DFT results

Formula & Symmetry & System & Functional & Result \\
\hline
ZrW$_{2}$TiSi$_{4}$ & Pmm2 & +0.5% equibiaxial strain in (100) & DFT (LDA) & longest Zr bond length in the first coordination shell 2.975 angstrom; strain perpendicular to the (100) plane -0.443 % \\
Zr2SiGeO8 & Pmmm & -1.5% biaxial strain in the (010) plane & DFT-PBEsol & longest Zr bond length in the first coordination shell 2.083 angstrom; strain perpendicular to the (010) plane 0.502 % \\
SrZrSi$_{2}$ & Amm2 & -0.5% equibiaxial strain in (001) & DFT-PBEsol & longest Zr bond length in the first coordination shell 2.805 angstrom; strain perpendicular to the (001) plane 0.769 % \\
CuZr & Cm & +0.5% biaxial strain in the (001) plane & DFT (r2SCAN) & longest Zr bond length in the first coordination shell 3.360 angstrom; strain perpendicular to the (001) plane -0.590 % \\